First-principles data

crystal  space group  case  theory  remark  result
Hf2ScNb5C8  P1  close pair  PET-MAD-S 1.6 (machine-learned potential)  -  pair interaction energy (negative = attractive) -0.091 eV
Na2LaSbTeS3  Pm  -  r²SCAN  -  bulk modulus K 37 GPa
Ga2TeSe  P63mc  sheet, 3 layers  rev-vdW-DF2  doubtful  CBM depth below vacuum 5.13 eV
ScPtAl  Pnma  (001) surface, 7.5 Å film  r²SCAN  -  N(E) within ~0.2 eV of E_F 0.557 states/eV per atom